Relaxed structures from a DFT study of Cu on Ga's site at the Ga core of the Lomer edge dislocation in GaAs (F-43m)

They can include metastable forms and reference structures, such as a clean host or a free molecule. Learned potentials proposed many of the starting structures, and made any amorphous part.

The defect in the dipole's cell (As280CuGa279), relaxed in r2SCAN:
560
Lattice="19.9079 -20.1493 -2.0116 19.9108 20.1493 1.9971 0 0 16.0337" pbc="T T T"
Ga 19.949 -18.003 -0.007
As 22.041 -16.564 -0.009
As 18.072 -16.511 -0.008
Ga 24.428 -12.281 -0.009
Ga 20.439 -12.247 -0.009
Ga 16.548 -12.139 -0.007
Ga 12.635 -11.975 -0.006
As 26.507 -10.88 -0.01
As 22.452 -10.809 -0.01
As 10.622 -10.666 -0.006
As 14.642 -10.674 -0.007
As 18.533 -10.749 -0.008
Ga 8.637 -6.663 -0.004
Ga 12.613 -6.659 -0.008
Ga 16.516 -6.548 -0.008
Ga 20.353 -6.458 -0.009
Ga 24.374 -6.466 -0.01
Ga 28.467 -6.379 -0.01
Ga 32.583 -6.382 -0.011
As 10.63 -5.351 -0.005
As 6.73 -5.217 -0.002
As 14.524 -5.201 -0.01
As 18.354 -5.003 -0.009
As 22.316 -5.025 -0.009
As 26.356 -4.975 -0.01
As 34.695 -4.978 -0.012
As 30.526 -4.856 -0.011
Ga 9.415 -1.232 -0.005
Ga 11.881 -1.214 -0.007
Ga 5.56 -0.817 -0.001
Cu 15.56 -0.788 -0.005
Ga 19.649 -0.758 -0.006
Ga 1.543 -0.742 0
Ga 23.717 -0.705 -0.009
Ga 37.325 -0.699 -0.014
Ga 27.816 -0.622 -0.01
Ga 33.233 -0.621 -0.012
As 16.138 -2.112 1.915
As 19.554 -19.405 1.997
Ga 18.291 -15.095 1.996
Ga 22.255 -15.14 1.996
As 20.327 -13.671 1.995
As 24.343 -13.736 1.995
As 16.476 -13.517 1.997
Ga 18.534 -9.354 1.996
Ga 22.452 -9.362 1.993
Ga 26.497 -9.391 1.995
Ga 10.624 -9.321 1.997
Ga 14.637 -9.326 1.995
As 8.614 -8.008 1.999
As 12.637 -8.005 1.995
As 16.584 -7.924 1.995
As 20.471 -7.892 1.992
As 24.463 -7.926 1.994
As 28.511 -7.876 1.994
Ga 10.63 -4.023 2
Ga 6.851 -3.853 2.002
Ga 14.42 -3.809 1.971
Ga 18.108 -3.599 2.016
Ga 22.123 -3.596 1.996
Ga 26.22 -3.52 1.994
Ga 34.832 -3.522 1.992
Ga 30.527 -3.363 1.993
As 8.805 -2.507 2.001
As 12.452 -2.492 1.998
As 5.123 -2.21 2.003
As 20.039 -2.158 1.998
As 24.056 -2.12 1.996
As 36.994 -2.119 1.991
As 28.223 -2.024 1.994
As 32.83 -2.025 1.992
Ga 8.182 1.921 2.003
Ga 12.995 1.901 1.97
Ga 17.133 2.044 1.989
Ga 4.051 2.101 2.004
Ga 21.186 2.131 1.994
Ga 25.129 2.203 1.995
Ga 35.923 2.206 1.99
Ga 28.792 2.682 1.993
Ga 32.259 2.681 1.992
As 10.587 3.122 2.007
As 14.971 3.447 2.002
As 6.234 3.47 2.002
As 19.075 3.538 1.984
As 23.064 3.628 1.995
As 26.769 3.933 1.993
As 34.281 3.933 1.991
As 30.525 4.279 1.992
Ga 8.594 7.722 2.002
Ga 12.629 7.709 1.999
Ga 16.707 7.853 1.998
Ga 20.697 7.888 1.996
Ga 24.597 8.007 1.995
Ga 28.516 8.176 1.993
As 10.615 9.241 2.001
As 14.628 9.257 2
As 18.686 9.327 1.999
As 22.607 9.388 1.996
As 26.506 9.473 1.994
Ga 24.647 13.588 1.996
Ga 16.766 13.676 1.999
Ga 20.775 13.671 1.998
As 18.825 15.12 1.998
As 22.788 15.112 1.997
Ga 19.95 -18.003 4.001
As 22.042 -16.565 4
As 18.073 -16.511 4
Ga 24.429 -12.282 3.998
Ga 20.44 -12.247 4
Ga 16.547 -12.139 4.001
Ga 12.635 -11.974 4.001
As 26.508 -10.88 3.999
As 18.533 -10.751 4
As 22.452 -10.81 3.997
As 10.621 -10.666 4
As 14.641 -10.674 4
Ga 8.637 -6.667 4.003
Ga 12.616 -6.652 3.991
Ga 16.505 -6.554 4
Ga 20.371 -6.474 4
Ga 24.378 -6.467 3.999
Ga 28.469 -6.379 3.998
Ga 32.584 -6.382 3.997
As 10.625 -5.354 4.003
As 6.729 -5.22 4.005
As 14.526 -5.191 3.981
As 18.365 -5.034 4.001
As 22.321 -5.026 4
As 26.358 -4.975 3.998
As 34.696 -4.979 3.997
As 30.527 -4.856 3.998
Ga 9.405 -1.227 4.006
Ga 11.839 -1.222 4.007
Ga 15.685 -0.863 3.976
Ga 5.555 -0.818 4.008
Ga 1.541 -0.742 4.008
Ga 19.689 -0.746 3.996
Ga 23.73 -0.7 3.999
Ga 37.324 -0.699 3.995
Ga 27.821 -0.622 3.998
Ga 33.234 -0.621 3.996
As 7.748 0.533 4.005
As 13.494 0.536 3.986
As 3.676 0.696 4.008
As 17.549 0.685 4.013
As 21.588 0.739 4.002
As 25.625 0.817 4
As 35.43 0.818 3.994
As 29.283 1.344 3.997
As 31.77 1.344 3.996
Ga 10.599 4.638 4.008
Ga 6.398 4.912 4.007
Ga 14.823 4.896 4
Ga 18.869 4.979 3.994
Ga 22.849 5.045 3.999
Ga 26.681 5.306 3.997
Ga 34.373 5.307 3.995
Ga 30.528 5.579 3.996
As 8.572 6.221 4.008
As 12.645 6.207 4.005
As 16.789 6.398 4.001
As 20.803 6.454 3.994
As 24.664 6.627 3.997
As 28.518 6.84 3.996
As 32.537 6.839 3.995
Ga 10.616 10.745 4.005
Ga 14.642 10.748 4.003
Ga 18.687 10.775 4.002
Ga 22.611 10.785 4
Ga 26.518 10.821 3.997
As 16.678 12.214 4.003
As 20.671 12.245 4.001
As 24.564 12.216 3.999
As 12.631 12.27 4.005
Ga 22.985 16.525 4.001
Ga 19.014 16.552 4.002
As 21.095 18.001 4.001
As 19.554 -19.405 6.005
Ga 18.291 -15.094 6.004
Ga 22.256 -15.14 6.004
As 20.327 -13.671 6.004
As 24.344 -13.736 6.002
As 16.477 -13.516 6.005
Ga 18.533 -9.356 6.004
Ga 22.456 -9.367 6.003
Ga 26.497 -9.391 6.003
Ga 10.624 -9.318 6.001
Ga 14.632 -9.328 6.004
As 8.61 -8.011 6.007
As 12.636 -8 5.998
As 16.581 -7.927 6.003
As 20.475 -7.899 6.003
As 24.464 -7.927 6.003
As 28.512 -7.876 6.002
Ga 10.619 -4.023 6.009
Ga 6.846 -3.859 6.01
Ga 14.394 -3.856 6.002
Ga 18.163 -3.627 6.005
Ga 22.131 -3.595 6.004
Ga 26.222 -3.52 6.003
Ga 34.832 -3.522 6.001
Ga 30.528 -3.363 6.002
As 8.793 -2.509 6.006
As 12.444 -2.509 6.005
As 5.12 -2.212 6.011
As 16.12 -2.212 6.011
As 20.05 -2.147 6.005
As 24.061 -2.118 6.004
As 36.993 -2.119 5.999
As 28.226 -2.024 6.002
As 32.83 -2.024 6
Ga 8.184 1.914 6.01
Ga 13.05 1.896 5.997
Ga 4.053 2.1 6.012
Ga 17.174 2.091 6.01
Ga 21.192 2.14 6.005
Ga 25.132 2.205 6.004
Ga 35.924 2.206 5.998
Ga 28.794 2.682 6.001
Ga 32.26 2.682 6
As 10.611 3.106 6.008
As 6.238 3.468 6.01
As 14.99 3.461 6.009
As 19.096 3.575 6.008
As 23.069 3.633 6.005
As 26.772 3.935 6.003
As 34.283 3.934 6
As 30.527 4.28 6.001
Ga 8.594 7.722 6.012
Ga 12.63 7.711 6.008
Ga 16.708 7.854 6.006
Ga 20.696 7.885 6.002
Ga 24.598 8.006 6.001
Ga 28.516 8.176 6
As 10.615 9.241 6.01
As 14.629 9.257 6.008
As 18.686 9.327 6.006
As 22.606 9.385 6.002
As 26.506 9.473 6.001
Ga 24.646 13.585 6.005
Ga 16.766 13.675 6.008
Ga 20.775 13.67 6.006
As 18.825 15.119 6.006
As 22.788 15.11 6.005
Ga 19.949 -18.003 8.009
As 22.042 -16.564 8.008
As 18.073 -16.511 8.009
Ga 24.43 -12.283 8.007
Ga 20.439 -12.248 8.008
Ga 16.546 -12.138 8.009
Ga 12.633 -11.974 8.01
As 26.508 -10.881 8.006
As 18.532 -10.75 8.009
As 22.453 -10.812 8.007
As 10.623 -10.659 8.011
As 14.639 -10.673 8.009
Ga 8.635 -6.67 8.013
Ga 12.603 -6.667 8.008
Ga 16.503 -6.559 8.008
Ga 20.373 -6.477 8.008
Ga 24.378 -6.467 8.007
Ga 28.469 -6.379 8.006
Ga 32.584 -6.382 8.006
As 10.618 -5.358 8.012
As 6.727 -5.223 8.014
As 14.508 -5.219 8.008
As 18.364 -5.039 8.008
As 22.321 -5.025 8.009
As 26.359 -4.975 8.007
As 34.695 -4.979 8.005
As 30.527 -4.856 8.006
Ga 9.402 -1.233 8.011
Ga 11.837 -1.238 8.012
Ga 5.554 -0.82 8.015
Ga 15.68 -0.824 8.009
Ga 1.541 -0.743 8.016
Ga 19.692 -0.746 8.011
Ga 23.73 -0.699 8.008
Ga 37.324 -0.699 8.003
Ga 27.822 -0.622 8.007
Ga 33.234 -0.621 8.005
As 7.749 0.531 8.014
As 13.484 0.529 8.012
As 3.676 0.695 8.016
As 17.556 0.692 8.013
As 21.588 0.742 8.01
As 25.626 0.817 8.009
As 35.43 0.818 8.003
As 29.283 1.345 8.006
As 31.771 1.344 8.005
Ga 10.61 4.628 8.013
Ga 6.4 4.911 8.014
Ga 14.825 4.901 8.014
Ga 18.88 5 8.013
Ga 22.853 5.049 8.01
Ga 26.684 5.309 8.006
Ga 34.374 5.308 8.004
Ga 30.529 5.58 8.005
As 8.578 6.215 8.014
As 12.647 6.208 8.014
As 16.792 6.402 8.014
As 20.812 6.467 8.013
As 24.667 6.631 8.007
As 28.521 6.843 8.006
As 32.538 6.841 8.003
Ga 10.617 10.745 8.014
Ga 14.642 10.747 8.013
Ga 18.687 10.773 8.012
Ga 22.608 10.779 8.011
Ga 26.517 10.818 8.006
As 16.679 12.213 8.012
As 20.67 12.243 8.01
As 24.561 12.211 8.008
As 12.632 12.27 8.013
Ga 22.983 16.524 8.009
Ga 19.013 16.551 8.011
As 21.094 18 8.009
As 19.554 -19.405 10.014
Ga 18.291 -15.094 10.013
Ga 22.255 -15.14 10.012
As 20.326 -13.671 10.012
As 24.342 -13.736 10.012
As 16.476 -13.516 10.014
Ga 18.533 -9.357 10.013
Ga 22.456 -9.367 10.011
Ga 26.498 -9.392 10.01
Ga 10.624 -9.319 10.019
Ga 14.632 -9.328 10.014
As 8.61 -8.011 10.019
As 12.635 -8.002 10.019
As 16.581 -7.928 10.014
As 20.475 -7.9 10.012
As 24.464 -7.927 10.011
As 28.512 -7.876 10.011
Ga 10.62 -4.024 10.015
Ga 6.846 -3.859 10.018
Ga 14.395 -3.857 10.013
Ga 18.162 -3.628 10.011
Ga 22.13 -3.595 10.013
Ga 26.222 -3.52 10.011
Ga 34.832 -3.522 10.009
Ga 30.527 -3.363 10.01
As 8.794 -2.51 10.016
As 12.445 -2.51 10.018
As 5.12 -2.212 10.019
As 16.12 -2.213 10.006
As 20.05 -2.148 10.016
As 24.061 -2.118 10.012
As 36.993 -2.119 10.007
As 28.226 -2.024 10.011
As 32.83 -2.024 10.009
Ga 8.184 1.914 10.018
Ga 13.049 1.895 10.028
Ga 4.053 2.1 10.02
Ga 17.172 2.089 10.016
Ga 21.192 2.14 10.015
Ga 25.132 2.206 10.013
Ga 35.924 2.207 10.007
Ga 28.794 2.683 10.01
Ga 32.26 2.682 10.009
As 10.611 3.106 10.019
As 6.238 3.468 10.018
As 14.989 3.46 10.019
As 19.095 3.572 10.019
As 23.069 3.633 10.015
As 26.772 3.935 10.01
As 34.282 3.934 10.008
As 30.527 4.28 10.009
Ga 8.595 7.721 10.016
Ga 12.63 7.711 10.019
Ga 16.708 7.854 10.02
Ga 20.696 7.884 10.023
Ga 24.598 8.006 10.013
Ga 28.518 8.18 10.009
As 10.615 9.241 10.018
As 14.629 9.257 10.018
As 18.687 9.326 10.019
As 22.606 9.385 10.019
As 26.506 9.474 10.012
Ga 24.644 13.584 10.013
Ga 16.766 13.675 10.016
Ga 20.774 13.669 10.015
As 18.824 15.119 10.015
As 22.786 15.11 10.013
Ga 19.949 -18.003 12.018
As 22.041 -16.564 12.016
As 18.072 -16.511 12.017
Ga 24.428 -12.281 12.016
Ga 20.439 -12.247 12.017
Ga 16.547 -12.139 12.018
Ga 12.635 -11.974 12.02
As 26.507 -10.88 12.015
As 18.532 -10.75 12.018
As 22.452 -10.809 12.017
As 10.621 -10.665 12.021
As 14.641 -10.673 12.019
Ga 8.639 -6.667 12.023
Ga 12.616 -6.655 12.026
Ga 16.505 -6.555 12.017
Ga 20.37 -6.475 12.015
Ga 24.377 -6.467 12.015
Ga 28.468 -6.379 12.015
Ga 32.583 -6.382 12.014
As 10.625 -5.356 12.02
As 6.732 -5.218 12.025
As 14.524 -5.196 12.032
As 18.365 -5.035 12.015
As 22.32 -5.026 12.017
As 26.358 -4.975 12.015
As 34.695 -4.978 12.014
As 30.527 -4.856 12.014
Ga 9.405 -1.226 12.016
Ga 11.84 -1.224 12.016
Ga 15.683 -0.872 12.044
Ga 5.554 -0.818 12.022
Ga 1.541 -0.742 12.024
Ga 19.687 -0.747 12.025
Ga 23.729 -0.7 12.017
Ga 37.324 -0.699 12.011
Ga 27.821 -0.622 12.015
Ga 33.234 -0.621 12.013
As 7.747 0.533 12.023
As 13.494 0.535 12.038
As 3.675 0.696 12.024
As 17.546 0.681 12.015
As 21.587 0.739 12.018
As 25.625 0.817 12.017
As 35.43 0.818 12.011
As 29.283 1.344 12.014
As 31.77 1.344 12.013
Ga 10.598 4.638 12.019
Ga 6.397 4.912 12.022
Ga 14.823 4.894 12.028
Ga 18.867 4.976 12.033
Ga 22.849 5.045 12.021
Ga 26.682 5.309 12.015
Ga 34.373 5.308 12.012
Ga 30.528 5.58 12.014
As 8.572 6.221 12.019
As 12.645 6.206 12.022
As 16.789 6.397 12.026
As 20.802 6.452 12.031
As 24.664 6.628 12.018
As 28.519 6.843 12.013
As 32.536 6.841 12.012
Ga 10.616 10.744 12.022
Ga 14.642 10.748 12.023
Ga 18.687 10.775 12.022
Ga 22.611 10.785 12.021
Ga 26.518 10.82 12.017
As 16.678 12.214 12.021
As 20.67 12.245 12.02
As 24.564 12.216 12.019
As 12.631 12.27 12.022
Ga 22.983 16.524 12.018
Ga 19.013 16.551 12.019
As 21.094 18 12.018
As 19.555 -19.405 14.022
Ga 18.291 -15.095 14.021
Ga 22.254 -15.14 14.021
As 20.326 -13.671 14.021
As 24.341 -13.735 14.02
As 16.476 -13.517 14.022
Ga 18.533 -9.354 14.021
Ga 22.451 -9.362 14.021
Ga 26.497 -9.391 14.019
Ga 10.624 -9.321 14.025
Ga 14.637 -9.326 14.023
As 8.613 -8.009 14.027
As 12.636 -8.005 14.024
As 16.584 -7.924 14.023
As 20.471 -7.892 14.024
As 24.463 -7.926 14.02
As 28.511 -7.876 14.019
Ga 10.633 -4.023 14.022
Ga 6.852 -3.851 14.029
Ga 14.422 -3.812 14.038
Ga 18.103 -3.599 13.999
Ga 22.12 -3.595 14.02
Ga 26.219 -3.52 14.02
Ga 34.832 -3.522 14.018
Ga 30.526 -3.363 14.019
As 8.808 -2.507 14.02
As 12.454 -2.494 14.024
As 5.123 -2.209 14.028
As 20.036 -2.158 14.023
As 24.055 -2.12 14.02
As 36.993 -2.119 14.016
As 28.223 -2.024 14.019
As 32.829 -2.024 14.017
Ga 8.182 1.921 14.025
Ga 17.127 2.037 14.039
Ga 4.051 2.1 14.028
Ga 21.185 2.13 14.025
Ga 25.129 2.203 14.021
Ga 35.923 2.206 14.015
Ga 28.792 2.682 14.018
Ga 32.258 2.682 14.017
As 10.586 3.121 14.019
As 14.969 3.444 14.027
As 6.234 3.469 14.027
As 19.071 3.532 14.044
As 23.063 3.627 14.025
As 26.769 3.934 14.019
As 34.281 3.933 14.016
As 30.525 4.279 14.017
Ga 8.594 7.722 14.025
Ga 12.629 7.709 14.028
Ga 16.707 7.853 14.028
Ga 20.697 7.888 14.027
Ga 24.598 8.007 14.022
Ga 28.515 8.177 14.019
As 10.615 9.241 14.026
As 14.628 9.256 14.026
As 18.686 9.327 14.026
As 22.607 9.388 14.024
As 26.506 9.473 14.021
Ga 24.648 13.588 14.023
Ga 16.766 13.676 14.025
Ga 20.775 13.671 14.024
As 18.825 15.12 14.023
As 22.788 15.111 14.022
As 16.134 -2.116 14.109
Ga 12.992 1.899 14.054
As 7.76 0.534 16.031
As 13.53 0.57 16.03
As 17.465 0.593 16.037
As 3.679 0.696 16.033
As 21.563 0.728 16.026
As 25.615 0.814 16.025
As 35.43 0.818 16.019
As 29.28 1.344 16.022
As 31.768 1.343 16.021
Ga 10.595 4.637 16.031
Ga 6.396 4.913 16.031
Ga 14.824 4.887 16.03
Ga 18.871 4.983 16.029
Ga 22.849 5.047 16.027
Ga 26.681 5.307 16.023
Ga 34.373 5.307 16.02
Ga 30.528 5.579 16.022
As 8.571 6.222 16.031
As 12.645 6.203 16.03
As 16.788 6.396 16.03
As 20.804 6.457 16.028
As 24.664 6.628 16.025
As 28.519 6.84 16.023
As 32.537 6.84 16.02
Ga 10.616 10.745 16.03
Ga 14.642 10.748 16.03
Ga 18.687 10.776 16.029
Ga 22.611 10.785 16.027
Ga 26.518 10.821 16.025
As 16.678 12.215 16.029
As 20.671 12.246 16.027
As 24.564 12.216 16.026
As 12.631 12.27 16.03
Ga 22.985 16.526 16.026
Ga 19.014 16.552 16.028
As 21.095 18.001 16.026
